According to optB88-vdW//rev-vdW-DF2, H2_ads → 2 H_ads on Mo(321) (preadsorbed Cp, 2.4 nm⁻²) (cell cross-section 1.67 nm^2) (remark: the same calculation in rev-vdW-DF2 missed its lab check on clean surfaces' barriers; the layer has a lower arrangement that the search missed; the clean surface's cell may differ in width) has an energy of the transition state less that on the clean surface, both relative to the gas of 0.08 eV.